DFT results

ruthenium aluminide (RuAl) (Pm-3m) (under a constant hydrostatic pressure of 8 GPa, in tension along [111], other stresses relaxed, stress and strain counted from the hydrostatic state) was studied in RPBE (remark: not checked against measurements; in r2SCAN an instability sets in before the peak), where its theoretical tensile strength, taken at the first true-stress peak equals 24.8 GPa and its ε_eng at peak tensile stress equals 17.5 %.

Arsenic substituting for zirconium in monoclinic zirconia (P2_1/c) (charge -1, no free-carrier scattering, 1e20 defects/cm³, axes a < b < c) was studied in PBEsol (partly with r²SCAN force constants) + T-matrix and Boltzmann transport (remark: the same calculation in r2SCAN missed its lab check on dopants that give free carriers; the defect's scattering is probably a little low; the host's anharmonic force constants fit less well than usual), where its lattice thermal conductivity along the a axis at 300 K equals 9.54 W m-1 K-1, its b-axis lattice thermal conductivity κ_lat at 300 K equals 11.4 W m-1 K-1 and its lattice thermal conductivity κ_L along c* at 300 K equals 8.53 W m-1 K-1.